Relaxed structures from a DFT study of the etch step (*Ge)2GeBr2 + HBr(g) → (*Ge)GeBr3 + *GeH (HBr breaking the Ge-Ge back bond; once the site has reacted with 1 HBr) on Ge(111), with one Br on each top Ge atom

They can include metastable forms, forms that only their symmetry keeps from distorting, and reference structures, such as a clean host or a free molecule. Many lattices were held, and may come from another functional. Learned potentials proposed many of the starting structures, and made any amorphous part.

A slab (10 Br, 54 Ge and 10 H atoms), relaxed in r2SCAN+rVV10 with the first 27 atoms held:
74
Lattice="11.9997 0 0 -5.9999 10.3921 0 0 0 25" pbc="T T F"
H 0 0 6
H 4 0 6
H 8 0 6
H -2 3.464 6
H 2 3.464 6
H 6 3.464 6
H -4 6.928 6
H 0 6.928 6
H 4 6.928 6
Ge 0 0 7.541
Ge 4 0 7.541
Ge 8 0 7.541
Ge -2 3.464 7.541
Ge 2 3.464 7.541
Ge 6 3.464 7.541
Ge -4 6.928 7.541
Ge 0 6.928 7.541
Ge 4 6.928 7.541
Ge 0 2.309 8.358
Ge 4 2.309 8.358
Ge 8 2.309 8.358
Ge -2 5.773 8.358
Ge 2 5.773 8.358
Ge 6 5.773 8.358
Ge -4 9.237 8.358
Ge 0 9.237 8.358
Ge 4 9.237 8.358
Ge 3.995 2.245 10.734
Ge -0.01 2.321 10.798
Ge 8.008 2.32 10.798
Ge -1.999 5.78 10.79
Ge 2.027 5.763 10.807
Ge 5.971 5.761 10.806
Ge -4.038 9.199 10.819
Ge 0.033 9.201 10.819
Ge 3.999 9.253 10.818
Ge 4.001 4.51 11.548
Ge 1.996 1.141 11.558
Ge 6 1.145 11.555
Ge 0.004 4.639 11.613
Ge 7.999 4.638 11.61
Ge -2.002 8.083 11.626
Ge 10 1.168 11.661
Ge 2.054 8.064 11.711
Ge 5.945 8.062 11.715
Ge 2.044 1.272 13.977
Ge 5.957 1.264 13.973
Ge 4.008 4.605 13.973
H 4.016 6.152 13.975
Ge 10.001 1.225 14.132
Ge -0.011 4.71 14.065
Ge 8.015 4.707 14.063
Ge -1.998 8.152 14.082
Ge 2.013 8.188 14.208
Ge 5.998 8.198 14.212
Ge 4.001 0.083 14.826
Ge 7.908 0.149 14.82
Ge 0.096 0.158 14.832
Ge 6.027 3.541 14.814
Ge 1.984 3.553 14.815
Ge -1.997 3.547 14.874
Ge -3.996 7.005 14.908
Ge 0.003 7.007 14.906
Ge 4.006 7.706 15.622
Br 4.024 5.75 16.816
Br 3.999 0.006 17.131
Br 0.573 0.33 17.078
Br 7.42 0.318 17.065
Br 1.839 3.432 17.121
Br 6.167 3.415 17.122
Br -1.999 3.477 17.185
Br -4.008 6.941 17.217
Br 0.028 6.937 17.216
Br 3.997 8.892 17.606

A slab (11 Br, 54 Ge and 11 H atoms), relaxed in r2SCAN+rVV10 with the first 27 atoms held:
76
Lattice="11.9997 0 0 -5.9999 10.3921 0 0 0 27.5" pbc="T T F"
H 0 0 6
H 4 0 6
H 8 0 6
H -2 3.464 6
H 2 3.464 6
H 6 3.464 6
H -4 6.928 6
H 0 6.928 6
H 4 6.928 6
Ge 0 0 7.541
Ge 4 0 7.541
Ge 8 0 7.541
Ge -2 3.464 7.541
Ge 2 3.464 7.541
Ge 6 3.464 7.541
Ge -4 6.928 7.541
Ge 0 6.928 7.541
Ge 4 6.928 7.541
Ge 0 2.309 8.358
Ge 4 2.309 8.358
Ge 8 2.309 8.358
Ge -2 5.773 8.358
Ge 2 5.773 8.358
Ge 6 5.773 8.358
Ge -4 9.237 8.358
Ge 0 9.237 8.358
Ge 4 9.237 8.358
Ge 3.995 2.246 10.734
Ge -0.008 2.318 10.797
Ge 8.012 2.316 10.797
Ge -1.997 5.777 10.788
Ge 2.023 5.767 10.807
Ge 5.978 5.754 10.804
Ge -4.03 9.195 10.818
Ge 0.03 9.211 10.818
Ge 4.003 9.253 10.817
Ge 3.999 4.514 11.544
Ge 1.997 1.136 11.555
Ge 6 1.153 11.561
Ge 0.004 4.634 11.612
Ge 8.005 4.631 11.609
Ge -1.994 8.08 11.623
Ge 10.006 1.165 11.667
Ge 2.05 8.072 11.701
Ge 5.949 8.054 11.703
Ge 2.046 1.248 13.974
Ge 5.958 1.281 13.983
Ge 3.999 4.589 13.973
H 3.97 6.146 13.974
Ge 10.011 1.217 14.138
Ge -0.008 4.696 14.064
Ge 8.024 4.696 14.059
Ge -1.98 8.153 14.072
Ge 2.001 8.205 14.191
Ge 6.022 8.178 14.191
Ge 0.101 0.131 14.836
Ge 4.013 0.08 14.83
Ge 7.91 0.163 14.826
Ge 1.979 3.525 14.817
Ge 6.029 3.56 14.838
Ge -1.992 3.538 14.884
Ge -3.97 6.993 14.893
Ge 0.013 6.994 14.901
Ge 4.003 7.671 15.551
Br 3.878 5.755 16.808
Br 0.605 0.248 17.082
Br 7.448 0.42 17.069
Br 1.838 3.357 17.122
Br 6.162 3.509 17.144
Br -1.967 10.386 17.134
Br -1.985 3.473 17.195
Br 0.028 6.946 17.21
Br 7.987 6.933 17.199
Br 3.953 8.903 17.532
H 5.293 7.442 19.103
Br 5.899 6.821 20.245

A slab (11 Br, 54 Ge and 11 H atoms), relaxed in r2SCAN+rVV10 with the first 27 atoms held:
76
Lattice="11.9997 0 0 -5.9999 10.3921 0 0 0 27.5" pbc="T T F"
H 0 0 6
H 4 0 6
H 8 0 6
H -2 3.464 6
H 2 3.464 6
H 6 3.464 6
H -4 6.928 6
H 0 6.928 6
H 4 6.928 6
Ge 0 0 7.541
Ge 4 0 7.541
Ge 8 0 7.541
Ge -2 3.464 7.541
Ge 2 3.464 7.541
Ge 6 3.464 7.541
Ge -4 6.928 7.541
Ge 0 6.928 7.541
Ge 4 6.928 7.541
Ge 0 2.309 8.358
Ge 4 2.309 8.358
Ge 8 2.309 8.358
Ge -2 5.773 8.358
Ge 2 5.773 8.358
Ge 6 5.773 8.358
Ge -4 9.237 8.358
Ge 0 9.237 8.358
Ge 4 9.237 8.358
Ge 0.001 2.316 10.791
Ge 4.011 2.302 10.787
Ge 7.999 2.31 10.786
Ge -1.992 5.77 10.793
Ge 2.014 5.799 10.8
Ge 5.988 5.795 10.804
Ge -4.017 9.212 10.811
Ge 0.031 9.223 10.804
Ge 3.994 9.232 10.789
Ge 2.002 1.141 11.589
Ge 6.006 1.14 11.62
Ge 9.999 1.16 11.6
Ge 0.02 4.627 11.613
Ge 3.997 4.605 11.617
Ge 7.993 4.622 11.595
Ge -1.991 8.084 11.607
Ge 2.03 8.086 11.711
Ge 5.957 8.087 11.72
Ge 2.037 1.123 14.028
Ge 9.984 1.25 14.047
Ge 7.995 4.628 14.038
Ge -1.925 8.042 14.049
Ge 6.043 1.091 14.073
Ge 4.043 4.518 14.059
Ge 0.057 4.655 14.065
Ge 2.445 8.002 14.168
Ge 5.695 8.064 14.218
H 4.101 5.972 14.585
Ge 11.968 0.05 14.772
Ge 6.043 3.4 14.849
Ge 0.212 6.968 14.849
Ge 7.915 6.959 14.755
Ge -1.98 10.346 14.845
Ge 2.068 10.334 14.825
Ge 2.007 3.424 14.852
Ge -1.975 3.553 14.853
Br -0.046 0.201 17.128
Br -3.914 6.811 17.104
Br -0.177 6.929 17.133
Br 2.03 10.388 17.15
Br 1.92 3.306 17.159
Br 5.996 3.508 17.16
Br 9.955 3.49 17.161
Br -2.029 10.372 17.157
Ge 5.324 7.73 17.363
Br 3.283 6.54 17.505
Br 5.735 7.969 19.694
H 6.985 5.847 20.135
Br 7.813 4.695 20.348

A slab (11 Br, 54 Ge and 11 H atoms), relaxed in r2SCAN+rVV10 with the first 27 atoms held:
76
Lattice="11.9997 0 0 -5.9999 10.3921 0 0 0 27.5" pbc="T T F"
H 0 0 6
H 4 0 6
H 8 0 6
H -2 3.464 6
H 2 3.464 6
H 6 3.464 6
H -4 6.928 6
H 0 6.928 6
H 4 6.928 6
Ge 0 0 7.541
Ge 4 0 7.541
Ge 8 0 7.541
Ge -2 3.464 7.541
Ge 2 3.464 7.541
Ge 6 3.464 7.541
Ge -4 6.928 7.541
Ge 0 6.928 7.541
Ge 4 6.928 7.541
Ge 0 2.309 8.358
Ge 4 2.309 8.358
Ge 8 2.309 8.358
Ge -2 5.773 8.358
Ge 2 5.773 8.358
Ge 6 5.773 8.358
Ge -4 9.237 8.358
Ge 0 9.237 8.358
Ge 4 9.237 8.358
Ge 0.002 2.312 10.792
Ge 4.004 2.309 10.792
Ge 8.001 2.313 10.794
Ge -1.998 5.773 10.797
Ge 2.009 5.793 10.796
Ge 5.996 5.792 10.795
Ge -3.996 9.223 10.809
Ge 0.021 9.226 10.811
Ge 3.998 9.241 10.777
Ge 1.999 1.143 11.613
Ge 6.001 1.147 11.62
Ge 10.002 1.162 11.616
Ge 0.011 4.625 11.61
Ge 4 4.619 11.613
Ge 7.99 4.625 11.618
Ge -1.99 8.077 11.648
Ge 2.034 8.085 11.683
Ge 5.969 8.094 11.664
Ge 1.999 1.053 14.058
Ge 6.024 1.077 14.07
Ge 10 1.251 14.067
Ge 4.011 4.485 14.051
Ge 0.054 4.632 14.06
Ge 7.964 4.642 14.07
Ge -1.971 8.009 14.104
Ge 2.435 8.028 14.126
Ge 5.642 8.054 14.103
H 3.998 5.902 14.674
Ge 1.989 3.369 14.829
Ge 0.231 6.946 14.847
Ge 7.815 6.962 14.838
Ge 2.068 10.352 14.813
Ge 5.933 10.372 14.839
Ge 6.021 3.385 14.857
Ge -1.992 3.563 14.863
Ge -1.986 10.323 14.872
Br 2.034 3.494 17.133
Br 2.027 10.34 17.128
Br -1.995 3.481 17.169
Br 5.958 3.509 17.166
Br 0.06 6.901 17.181
Br 7.972 6.919 17.153
Br -1.987 10.381 17.18
Br 5.98 10.365 17.152
Ge 3.022 6.904 18.705
Br 5.735 7.676 19.938
Br 2.829 5.035 20.15
Br 2.087 8.534 20.198
H 4.738 8.19 20.827

A slab (11 Br, 54 Ge and 11 H atoms), relaxed in r2SCAN+rVV10 with the first 27 atoms held:
76
Lattice="11.9997 0 0 -5.9999 10.3921 0 0 0 27.5" pbc="T T F"
H 0 0 6
H 4 0 6
H 8 0 6
H -2 3.464 6
H 2 3.464 6
H 6 3.464 6
H -4 6.928 6
H 0 6.928 6
H 4 6.928 6
Ge 0 0 7.541
Ge 4 0 7.541
Ge 8 0 7.541
Ge -2 3.464 7.541
Ge 2 3.464 7.541
Ge 6 3.464 7.541
Ge -4 6.928 7.541
Ge 0 6.928 7.541
Ge 4 6.928 7.541
Ge 0 2.309 8.358
Ge 4 2.309 8.358
Ge 8 2.309 8.358
Ge -2 5.773 8.358
Ge 2 5.773 8.358
Ge 6 5.773 8.358
Ge -4 9.237 8.358
Ge 0 9.237 8.358
Ge 4 9.237 8.358
Ge 0.001 2.31 10.792
Ge 4.007 2.311 10.792
Ge 8 2.313 10.793
Ge -1.999 5.773 10.796
Ge 2.009 5.793 10.796
Ge 5.996 5.796 10.796
Ge -3.999 9.226 10.808
Ge 0.022 9.227 10.809
Ge 3.996 9.24 10.777
Ge 2.001 1.146 11.612
Ge 6.001 1.146 11.623
Ge 10.001 1.161 11.615
Ge 0.011 4.623 11.607
Ge 4.001 4.62 11.613
Ge 7.99 4.624 11.616
Ge -1.992 8.08 11.64
Ge 2.032 8.085 11.685
Ge 5.967 8.099 11.673
Ge 2.005 1.061 14.059
Ge 6.029 1.076 14.074
Ge 9.999 1.246 14.068
Ge 4.015 4.484 14.051
Ge 0.054 4.63 14.055
Ge 7.968 4.635 14.067
Ge -1.971 8.012 14.091
Ge 2.428 8.019 14.129
Ge 5.637 8.036 14.116
H 4.008 5.901 14.675
Ge 1.99 3.377 14.837
Ge 0.219 6.945 14.836
Ge 7.825 6.958 14.825
Ge 2.069 10.343 14.819
Ge 5.94 10.365 14.817
Ge 6.024 3.383 14.86
Ge -1.988 3.561 14.864
Ge -1.983 10.322 14.871
Br 2.05 3.526 17.138
Br 7.953 6.926 17.139
Br 2.03 10.337 17.136
Br -0.003 0.081 17.153
Br -1.989 3.497 17.172
Br 5.967 3.511 17.167
Br 0.02 6.913 17.154
Br -1.982 10.385 17.18
Ge 2.976 6.977 18.777
H 5.917 8.576 18.79
Br 5.579 7.785 19.943
Br 2.956 5.048 20.175
Br 1.76 8.444 20.195

A slab (11 Br, 54 Ge and 11 H atoms), relaxed in r2SCAN+rVV10 with the first 27 atoms held:
76
Lattice="11.9997 0 0 -5.9999 10.3921 0 0 0 27.5" pbc="T T F"
H 0 0 6
H 4 0 6
H 8 0 6
H -2 3.464 6
H 2 3.464 6
H 6 3.464 6
H -4 6.928 6
H 0 6.928 6
H 4 6.928 6
Ge 0 0 7.541
Ge 4 0 7.541
Ge 8 0 7.541
Ge -2 3.464 7.541
Ge 2 3.464 7.541
Ge 6 3.464 7.541
Ge -4 6.928 7.541
Ge 0 6.928 7.541
Ge 4 6.928 7.541
Ge 0 2.309 8.358
Ge 4 2.309 8.358
Ge 8 2.309 8.358
Ge -2 5.773 8.358
Ge 2 5.773 8.358
Ge 6 5.773 8.358
Ge -4 9.237 8.358
Ge 0 9.237 8.358
Ge 4 9.237 8.358
Ge 0.003 2.315 10.793
Ge 4.01 2.303 10.791
Ge 8.003 2.318 10.796
Ge -1.997 5.774 10.799
Ge 2.008 5.794 10.795
Ge 5.996 5.791 10.795
Ge -3.996 9.227 10.809
Ge 0.017 9.227 10.807
Ge 3.997 9.244 10.775
Ge 2.001 1.148 11.616
Ge 6.009 1.145 11.627
Ge 10.004 1.164 11.617
Ge 0.014 4.625 11.616
Ge 3.999 4.611 11.602
Ge 7.992 4.629 11.621
Ge -1.993 8.079 11.647
Ge 2.029 8.091 11.669
Ge 5.97 8.096 11.661
Ge 4.024 4.491 14.036
Ge 2.006 1.078 14.064
Ge 6.026 1.078 14.084
Ge 10.005 1.251 14.07
Ge 0.052 4.64 14.068
Ge 7.97 4.648 14.074
Ge -1.98 8.013 14.101
Ge 2.435 8 14.103
Ge 5.657 8.063 14.102
H 4.051 5.928 14.602
Ge 0.216 6.956 14.843
Ge 2.075 10.329 14.789
Ge 5.945 10.386 14.847
Ge 1.999 3.4 14.854
Ge 6.028 3.39 14.856
Ge -1.992 3.564 14.868
Ge 7.816 6.963 14.859
Ge -1.989 10.326 14.873
Br 2.105 10.327 17.15
Br 0.015 0.049 17.156
Br 4.027 0.005 17.182
Br -2.001 3.492 17.174
Br 2.026 3.495 17.166
Br 5.959 3.551 17.166
Br 0.059 6.93 17.155
Br 7.934 6.945 17.165
Br 3.981 7.112 17.298
H 3.291 8.407 17.306
Ge 3.738 6.954 20.24
Br 4.065 9.301 20.432
Br 5.949 6.142 20.46

A slab (11 Br, 54 Ge and 11 H atoms), relaxed in r2SCAN+rVV10 with the first 27 atoms held:
76
Lattice="11.9997 0 0 -5.9999 10.3921 0 0 0 27.5" pbc="T T F"
H 0 0 6
H 4 0 6
H 8 0 6
H -2 3.464 6
H 2 3.464 6
H 6 3.464 6
H -4 6.928 6
H 0 6.928 6
H 4 6.928 6
Ge 0 0 7.541
Ge 4 0 7.541
Ge 8 0 7.541
Ge -2 3.464 7.541
Ge 2 3.464 7.541
Ge 6 3.464 7.541
Ge -4 6.928 7.541
Ge 0 6.928 7.541
Ge 4 6.928 7.541
Ge 0 2.309 8.358
Ge 4 2.309 8.358
Ge 8 2.309 8.358
Ge -2 5.773 8.358
Ge 2 5.773 8.358
Ge 6 5.773 8.358
Ge -4 9.237 8.358
Ge 0 9.237 8.358
Ge 4 9.237 8.358
Ge 0.019 2.313 10.793
Ge 4.017 2.265 10.768
Ge 8.023 2.319 10.798
Ge -1.986 5.778 10.794
Ge 2.012 5.774 10.785
Ge 6 5.765 10.809
Ge -4.051 9.201 10.848
Ge 4.001 9.239 10.809
Ge -0.022 9.255 10.771
Ge 4.008 4.56 11.538
Ge 1.968 8.106 11.543
Ge 2.015 1.142 11.613
Ge 6.031 1.159 11.623
Ge 10.027 1.161 11.623
Ge 0.018 4.622 11.61
Ge 8.021 4.631 11.624
Ge -2 8.087 11.618
Ge 5.927 8.035 11.781
Ge 4.08 4.549 13.946
Ge 1.977 8.18 13.948
Ge 2.099 1.216 14.061
Ge 6.075 1.196 14.079
Ge 10.063 1.194 14.075
Ge 0.06 4.643 14.062
Ge 8.064 4.654 14.077
Ge -1.905 8.122 14.068
H 4.089 6.036 14.29
H 3.256 7.459 14.333
Ge 6.161 8.177 14.346
Ge 8.067 0.033 14.845
Ge 2.085 3.526 14.836
Ge 6.068 3.501 14.848
Ge 0.096 6.957 14.828
Ge 4.085 0.038 14.868
Ge 0.106 0.148 14.913
Ge -1.935 3.501 14.869
Ge -3.832 6.939 14.934
Br 4.849 7.428 16.273
Br 2.208 3.651 17.141
Br 0.242 6.986 17.137
Br 4.129 0.05 17.175
Br 0.215 0.32 17.204
Br -1.905 3.49 17.176
Br 6.06 3.586 17.151
Br -3.647 6.918 17.231
Br 2.156 10.369 17.153
Ge 3.844 7.327 19.059
Br 5.511 5.961 19.996
Br 4.309 9.381 20.108

A slab (11 Br, 54 Ge and 11 H atoms), relaxed in r2SCAN+rVV10 with the first 27 atoms held:
76
Lattice="11.9997 0 0 -5.9999 10.3921 0 0 0 27.5" pbc="T T F"
H 0 0 6
H 4 0 6
H 8 0 6
H -2 3.464 6
H 2 3.464 6
H 6 3.464 6
H -4 6.928 6
H 0 6.928 6
H 4 6.928 6
Ge 0 0 7.541
Ge 4 0 7.541
Ge 8 0 7.541
Ge -2 3.464 7.541
Ge 2 3.464 7.541
Ge 6 3.464 7.541
Ge -4 6.928 7.541
Ge 0 6.928 7.541
Ge 4 6.928 7.541
Ge 0 2.309 8.358
Ge 4 2.309 8.358
Ge 8 2.309 8.358
Ge -2 5.773 8.358
Ge 2 5.773 8.358
Ge 6 5.773 8.358
Ge -4 9.237 8.358
Ge 0 9.237 8.358
Ge 4 9.237 8.358
Ge 3.998 2.24 10.733
Ge -0.007 2.318 10.796
Ge 8.013 2.318 10.796
Ge -1.996 5.782 10.79
Ge 2.026 5.765 10.806
Ge 5.975 5.753 10.804
Ge -4.034 9.192 10.817
Ge 0.037 9.207 10.818
Ge 4.003 9.25 10.816
Ge 3.999 4.507 11.54
Ge 1.998 1.133 11.551
Ge 6.005 1.148 11.559
Ge 0.005 4.635 11.612
Ge 8.005 4.634 11.608
Ge -1.993 8.086 11.627
Ge 10.005 1.164 11.658
Ge 2.055 8.067 11.71
Ge 5.946 8.052 11.709
Ge 2.048 1.255 13.969
Ge 5.956 1.28 13.98
Ge 4.001 4.598 13.966
H 3.977 6.154 13.959
Ge 10.008 1.226 14.127
Ge -0.005 4.701 14.064
Ge 8.02 4.701 14.058
Ge -1.981 8.153 14.081
Ge 2.01 8.208 14.206
Ge 6.012 8.185 14.202
Ge 0.099 0.143 14.823
Ge 4.009 0.082 14.83
Ge 7.911 0.168 14.824
Ge 1.983 3.53 14.809
Ge 6.027 3.557 14.828
Ge -1.993 3.545 14.877
Ge -3.977 6.997 14.897
Ge 0.017 6.999 14.905
Ge 4.005 7.689 15.599
Br 3.881 5.726 16.782
Br 4.024 0 17.135
Br 0.565 0.256 17.076
Br 7.48 0.378 17.076
Br 1.842 3.345 17.114
Br 6.152 3.473 17.133
Br -1.996 3.484 17.187
Br 0.027 6.938 17.214
Br 7.972 6.921 17.203
Br 3.973 8.829 17.64
H 5.22 7.114 19.154
Br 5.807 6.331 20.199

A slab (11 Br, 54 Ge and 11 H atoms), relaxed in r2SCAN+rVV10 with the first 27 atoms held:
76
Lattice="11.9997 0 0 -5.9999 10.3921 0 0 0 27.5" pbc="T T F"
H 0 0 6
H 4 0 6
H 8 0 6
H -2 3.464 6
H 2 3.464 6
H 6 3.464 6
H -4 6.928 6
H 0 6.928 6
H 4 6.928 6
Ge 0 0 7.541
Ge 4 0 7.541
Ge 8 0 7.541
Ge -2 3.464 7.541
Ge 2 3.464 7.541
Ge 6 3.464 7.541
Ge -4 6.928 7.541
Ge 0 6.928 7.541
Ge 4 6.928 7.541
Ge 0 2.309 8.358
Ge 4 2.309 8.358
Ge 8 2.309 8.358
Ge -2 5.773 8.358
Ge 2 5.773 8.358
Ge 6 5.773 8.358
Ge -4 9.237 8.358
Ge 0 9.237 8.358
Ge 4 9.237 8.358
Ge 3.999 2.241 10.733
Ge -0.007 2.318 10.796
Ge 8.012 2.321 10.796
Ge -1.997 5.783 10.79
Ge 2.025 5.763 10.806
Ge 5.974 5.758 10.805
Ge -4.033 9.196 10.819
Ge 0.04 9.204 10.818
Ge 4.004 9.251 10.817
Ge 4 4.508 11.539
Ge 1.999 1.137 11.554
Ge 6.006 1.146 11.555
Ge 0.004 4.635 11.611
Ge 8.003 4.637 11.609
Ge -1.992 8.087 11.626
Ge 10.004 1.166 11.657
Ge 2.058 8.064 11.71
Ge 5.948 8.058 11.713
Ge 2.054 1.267 13.974
Ge 5.96 1.273 13.975
Ge 4.011 4.599 13.965
H 4.003 6.155 13.957
Ge 10.009 1.226 14.125
Ge -0.004 4.7 14.064
Ge 8.022 4.702 14.06
Ge -1.984 8.153 14.08
Ge 2.012 8.2 14.204
Ge 6.014 8.196 14.207
Ge 4.01 0.083 14.83
Ge 0.103 0.156 14.826
Ge 7.914 0.161 14.818
Ge 1.99 3.544 14.816
Ge 6.033 3.547 14.825
Ge -1.991 3.545 14.876
Ge -3.98 6.998 14.9
Ge 0.014 6.998 14.903
Ge 4.012 7.691 15.592
Br 3.978 5.73 16.783
Br 4.012 -0.001 17.134
Br 0.559 0.306 17.079
Br 7.463 0.342 17.07
Br 1.85 3.395 17.122
Br 6.165 3.434 17.131
Br -1.993 3.48 17.186
Br 0.033 6.934 17.212
Br 7.974 6.926 17.206
Br 3.989 8.84 17.624
H 5.248 7.157 19.164
Br 5.796 6.383 20.237

A slab (11 Br, 54 Ge and 11 H atoms), relaxed in r2SCAN+rVV10 with the first 27 atoms held:
76
Lattice="11.9997 0 0 -5.9999 10.3921 0 0 0 27.5" pbc="T T F"
H 0 0 6
H 4 0 6
H 8 0 6
H -2 3.464 6
H 2 3.464 6
H 6 3.464 6
H -4 6.928 6
H 0 6.928 6
H 4 6.928 6
Ge 0 0 7.541
Ge 4 0 7.541
Ge 8 0 7.541
Ge -2 3.464 7.541
Ge 2 3.464 7.541
Ge 6 3.464 7.541
Ge -4 6.928 7.541
Ge 0 6.928 7.541
Ge 4 6.928 7.541
Ge 0 2.309 8.358
Ge 4 2.309 8.358
Ge 8 2.309 8.358
Ge -2 5.773 8.358
Ge 2 5.773 8.358
Ge 6 5.773 8.358
Ge -4 9.237 8.358
Ge 0 9.237 8.358
Ge 4 9.237 8.358
Ge -0.002 2.297 10.788
Ge 4 2.311 10.788
Ge 8.001 2.304 10.793
Ge -1.997 5.773 10.794
Ge 2.003 5.801 10.794
Ge 5.996 5.771 10.793
Ge -4.011 9.226 10.796
Ge 0.03 9.229 10.803
Ge 3.967 9.218 10.809
Ge 2.002 1.145 11.603
Ge 10.004 1.146 11.609
Ge 5.995 1.153 11.608
Ge 0.011 4.614 11.584
Ge 3.994 4.618 11.601
Ge 8.001 4.617 11.603
Ge -1.984 8.087 11.608
Ge 5.987 8.077 11.618
Ge 1.988 8.067 11.741
Ge 4.021 4.54 14.039
Ge 0.019 4.637 14.042
Ge 2.004 1.135 14.054
Ge 6.053 1.151 14.058
Ge 9.989 1.16 14.059
Ge 8.014 4.626 14.056
Ge -1.931 8.095 14.082
Ge 6.115 8.122 14.059
Ge 2.462 7.925 14.219
Ge 0.218 7.024 14.535
H 3.91 5.961 14.625
H 4.917 7.415 14.7
Ge 0.004 0.014 14.831
Ge 4.036 0.025 14.84
Ge 2.01 3.436 14.784
Ge -1.983 3.476 14.83
Ge 6.028 3.452 14.846
Ge -3.924 6.932 14.838
Ge 2.013 10.293 14.756
Br 7.948 0.049 17.092
Br 1.964 3.47 17.109
Br 3.989 0.017 17.163
Br -1.986 3.479 17.153
Br 5.949 3.557 17.164
Br 7.991 6.927 17.166
Br 5.949 10.318 17.152
Br -0.24 6.947 17.277
Br 3.548 6.973 17.859
Ge 1.516 6.97 18.857
Br 1.199 5.136 20.164
Br 1.162 8.793 20.169

A slab (11 Br, 54 Ge and 11 H atoms), relaxed in r2SCAN+rVV10 with the first 27 atoms held:
76
Lattice="11.9997 0 0 -5.9999 10.3921 0 0 0 27.5" pbc="T T F"
H 0 0 6
H 4 0 6
H 8 0 6
H -2 3.464 6
H 2 3.464 6
H 6 3.464 6
H -4 6.928 6
H 0 6.928 6
H 4 6.928 6
Ge 0 0 7.541
Ge 4 0 7.541
Ge 8 0 7.541
Ge -2 3.464 7.541
Ge 2 3.464 7.541
Ge 6 3.464 7.541
Ge -4 6.928 7.541
Ge 0 6.928 7.541
Ge 4 6.928 7.541
Ge 0 2.309 8.358
Ge 4 2.309 8.358
Ge 8 2.309 8.358
Ge -2 5.773 8.358
Ge 2 5.773 8.358
Ge 6 5.773 8.358
Ge -4 9.237 8.358
Ge 0 9.237 8.358
Ge 4 9.237 8.358
Ge -0.011 2.317 10.797
Ge 3.996 2.275 10.769
Ge 7.992 2.314 10.793
Ge -2.008 5.781 10.794
Ge 2.004 5.769 10.81
Ge 5.997 5.775 10.785
Ge 0.059 9.203 10.849
Ge 4.008 9.234 10.81
Ge -3.967 9.262 10.77
Ge 4.001 4.571 11.544
Ge 6.048 8.106 11.543
Ge 5.997 1.145 11.609
Ge 1.987 1.164 11.622
Ge 9.988 1.158 11.616
Ge -0.01 4.629 11.619
Ge 7.994 4.623 11.611
Ge -1.991 8.09 11.617
Ge 2.084 8.036 11.787
Ge 3.925 4.53 13.953
Ge 6.042 8.153 13.95
Ge 1.932 1.176 14.077
Ge 5.91 1.222 14.053
Ge 9.95 1.182 14.067
Ge -0.05 4.639 14.071
Ge 7.956 4.642 14.061
Ge -2.085 8.12 14.065
H 3.871 6.004 14.338
H 4.778 7.406 14.325
Ge 1.832 8.181 14.361
Ge 11.941 0.009 14.83
Ge 1.94 3.476 14.849
Ge 5.934 3.525 14.833
Ge 7.93 6.951 14.839
Ge 3.935 0.035 14.866
Ge 7.902 0.153 14.905
Ge 9.951 3.489 14.86
Ge -0.168 6.924 14.922
Br 3.14 7.439 16.263
Br 11.911 0.004 17.143
Br 5.847 3.63 17.133
Br 7.748 6.981 17.141
Br 3.924 0.058 17.173
Br 7.804 0.341 17.206
Br 9.951 3.499 17.168
Br 1.976 3.578 17.153
Br -0.355 6.924 17.214
Ge 3.524 8.317 19.19
Br 4.197 6.07 19.522
Br 1.376 8.283 20.163

A slab (11 Br, 54 Ge and 11 H atoms), relaxed in r2SCAN+rVV10 with the first 27 atoms held:
76
Lattice="11.9997 0 0 -5.9999 10.3921 0 0 0 27.5" pbc="T T F"
H 0 0 6
H 4 0 6
H 8 0 6
H -2 3.464 6
H 2 3.464 6
H 6 3.464 6
H -4 6.928 6
H 0 6.928 6
H 4 6.928 6
Ge 0 0 7.541
Ge 4 0 7.541
Ge 8 0 7.541
Ge -2 3.464 7.541
Ge 2 3.464 7.541
Ge 6 3.464 7.541
Ge -4 6.928 7.541
Ge 0 6.928 7.541
Ge 4 6.928 7.541
Ge 0 2.309 8.358
Ge 4 2.309 8.358
Ge 8 2.309 8.358
Ge -2 5.773 8.358
Ge 2 5.773 8.358
Ge 6 5.773 8.358
Ge -4 9.237 8.358
Ge 0 9.237 8.358
Ge 4 9.237 8.358
Ge -0.002 2.318 10.792
Ge 4.01 2.325 10.796
Ge 7.994 2.306 10.796
Ge -1.99 5.774 10.794
Ge 1.999 5.817 10.798
Ge 6.001 5.767 10.799
Ge -3.988 9.229 10.791
Ge 0.038 9.222 10.798
Ge 3.958 9.214 10.797
Ge 5.995 1.144 11.611
Ge 10.011 1.141 11.594
Ge 2 1.151 11.591
Ge 0.015 4.623 11.613
Ge 3.987 4.633 11.617
Ge 8.009 4.615 11.608
Ge -1.977 8.087 11.606
Ge 5.996 8.095 11.582
Ge 1.999 8.08 11.754
Ge 6.078 8.055 14.034
Ge 6.041 1.106 14.063
Ge 2.044 1.164 14.065
Ge 9.912 1.155 14.062
Ge 4.018 4.52 14.06
Ge 7.992 4.586 14.061
Ge -0.009 4.665 14.065
Ge -1.928 8.044 14.057
Ge 2.377 7.849 14.21
Ge 11.989 0.002 14.605
H 4.739 7.517 14.566
H 3.943 5.927 14.682
Ge -1.985 3.469 14.845
Ge 1.977 3.465 14.817
Ge -3.934 6.902 14.808
Ge 0.15 6.997 14.804
Ge 1.984 10.209 14.762
Ge -1.972 10.354 14.834
Ge 6.013 3.403 14.857
Br 8.004 0.092 17.09
Br 0.048 6.943 17.141
Br -3.996 6.969 17.13
Br 4.011 0.015 17.159
Br -1.98 3.473 17.169
Br 2.021 3.488 17.15
Br 5.984 3.548 17.175
Br 0.172 0.22 17.285
Br 4.152 7.382 17.77
Ge 5.187 9.087 18.832
Br 3.818 10.35 20.129
Br 6.907 8.407 20.154
